Simulation summary

[r²SCAN on HSE06 geometries] zinc-blende SiGe, V_Si–P_Ge, an ordered alloy, charge -1, spin 1, about C3v symmetry, nucleus: Ge with 4 Si at 2.40 to 2.41 Å, 4.09 Å from the atom with the most spin, mean of 3 alike (remark: the ground state is unsure; the isotropic part lacks core polarization): a_iso(⁷³Ge) = -4.37 MHz, anisotropic ⁷³Ge hyperfine coupling constant b (A∥ = a + 2b) = -0.78 MHz
[DD-PBE0 on HSE06 geometries] germanium, F_i–V_Ge, at the measured lattice, charge -2, spin 1/2, about C1 symmetry, nucleus: Ge with 3 Ge at 2.47 to 2.54 Å and 1 F at 2.75 Å, 3.24 Å from the atom with the most spin (remark: probably depends on the cell's size; sensitive to the k-mesh; the isotropic part lacks core polarization): a_iso(⁷³Ge) = -159 MHz, anisotropic ⁷³Ge hyperfine coupling constant b (A∥ = a + 2b) = -4.53 MHz